compound, symmetry, case, experimental value, functional, remark, result
tetragonal Si7C, I-42m, at 7.5 GPa, -, PBEsol, without LO-TO splitting, top zone-centre optical mode 759 cm^-1
rhombohedral Ga2In5P5As2, R3m, -, -, WC, doubtful: the gap is so narrow that the bands may be crossed or inverted, calculated bandgap energy 0.11 eV
ScAsO4, P2/c, -, -, TPSS, -, "calculated direct gap E_g,dir 3.341 eV"
orthorhombic CuIrZr4, Cmmm, -, -, MACE-MPA-0 (machine-learned potential), -, bulk elastic modulus 143 GPa
hexagonal TaVCN, P-6m2, -, -, HSE06, -, "near-Fermi-level density of states (DOS, window half-width ≈ 0.2 eV) 0.421 states/eV per atom; Fermi velocity averaged over the Fermi surface 5.733 10⁵ m/s"
triclinic bismuth antimonate, P1, -, -, BEEF-vdW, doubtful, effective mass of electrons 1.15 m₀
β-MoB2, R-3m, -, -, PET-MAD-S 1.6 (machine-learned potential), without LO-TO splitting, top zone-centre optical mode 888 cm^-1
hexagonal Y3O, P6322, in the Sc3O lattice, -, optB86b-vdW, -, "near-Fermi-level density of states (DOS, window half-width ≈ 0.2 eV) 1.024 states/eV per atom"
monoclinic Zr3HfSc, Cm, -, -, PET-OMAD-S (machine-learned potential), -, G_VRH 25.67 GPa; Hill-averaged Young's modulus 69.72 GPa; highest zone-center phonon frequency of the computed cell 200.0 cm^-1; ΔE_mix vs. I4/m ScZr4 and I4/m ScHf4 -1.222 meV per atom; VRH Poisson's ratio 0.358; longitudinal wave velocity of the polycrystalline aggregate 3.940 km s⁻¹
Cs2PbCl2At2, I4/mmm, at 3 GPa, -, BEEF-vdW, -, average volume per atom 41.5 Å3/atom
cubic AlCuAuZr, F-43m, -, -, SOGGA11, -, ΔH_f -0.49 eV atom⁻¹
Ba2PbGeO6, P21, -, -, DD-PBE0, -, "calculated direct gap E_g,dir 4.291 eV"
MgScIrPt, F-43m, -, -, LDA, -, average volume per atom 15.3 Å3/atom
Zr2CoNi, P21/m, "+1% biaxial strain in the (001) plane, other dimensions held", -, r2SCAN, -, min. optical phonon freq. at Γ (imag. as negative) 89.44 cm^-1
rhombohedral ZnBe3S3Te, R3m, -, -, PBEsol, without LO-TO splitting, top zone-centre optical mode 606 cm^-1
rhombohedral In5PSb4, R3m, -3% equibiaxial strain in (0001), -, HSE06, -, average volume per atom 31.7 Å3/atom
cubic CmNi2, Fd-3m, -, -, PBEsol, not the ground state; without LO-TO splitting, top zone-centre optical mode 277 cm^-1
trigonal BiPbPtO6, P312, +2.4% equibiaxial strain in (0001), -, HSE06, -, min. optical phonon freq. at Γ (imag. as negative) 81.45 cm^-1
BaSrAsSbO6, Cm, -, -, PBEsol, doubtful, hole eff. mass (directional harmonic avg.) 0.802 m₀
scheelite-type calcium molybdate, -, +3% equibiaxial strain in (110), "unstrained CaMoO4 (powellite, I41/a): refractive index 1.97 (at 589 nm, single listed index)", PBEsol, -, "min. optical phonon freq. at Γ (imag. as negative) 97.87 cm^-1; relative permittivity ε_r (electronic contribution, averaged over directions) 3.962; polarization-averaged long-wavelength refractive index 1.990"
hexagonal NbTiSiC, P-6m2, in the TiNbGaC lattice, -, r2SCAN, -, "near-Fermi-level density of states (DOS, window half-width ≈ 0.2 eV) 0.465 states/eV per atom"
trigonal TaZrTiS6, P3m1, -, -, r2SCAN+D3(BJ), -, elastic constant C33 45.92 GPa; elastic constant C44 13.64 GPa; VRH Poisson's ratio 0.215
Na2TlSbSe4, I-42m, on the lattice of Na2TlPSe4, -, r2SCAN, -, "calculated direct gap E_g,dir 1.918 eV"
cubic Ag3Pt, Pm-3m, uniaxial strain ε = -1% along [001], -, MACE-MPA-0 (machine-learned potential), without LO-TO splitting, top zone-centre optical mode 163 cm^-1
orthorhombic Cu5V3, Amm2, -, -, r2SCAN, doubtful, calculated bandgap energy 0.00 eV
tetragonal AlHg2CuTe4, I-42m, -, -, r2SCAN, without LO-TO splitting, top zone-centre optical mode 292 cm^-1
monoclinic TlWOI2Br2, C2/m, -, -, HSE06, -, "near-Fermi-level density of states (DOS, window half-width ≈ 0.4 eV) 0.356 states/eV per atom"
Pt3Cd, Pm-3m, +0.8% biaxial strain in the (001) plane, -, HSE06, -, calculated bandgap energy 0.00 eV
trigonal GeSi5C5Sn, P3m1, at 10 GPa, -, MS2, -, "near-Fermi-level density of states (DOS, window half-width ≈ 0.4 eV) 0.105 states/eV per atom"
cubic V3Ti, Fm-3m, -, -, r2SCAN, -, ΔH_f 0.08 eV atom⁻¹
monoclinic CaSr3BaO5, Cm, -, -, HSEsol+SOC, doubtful: the cell and its end members may not have kept one structure, ΔE_mix vs. I4/m Sr4CaO5 and I4/m Ba4CaO5 18.78 meV per atom
L12 Pd3V, -, "under uniaxial strain of +2.25% in the [111] direction, other dimensions fixed", -, PET-OMat-S (machine-learned potential), not the ground state, E_strain 7.086 meV per atom; stress along the uniaxial loading direction (positive for tension) 6.560 GPa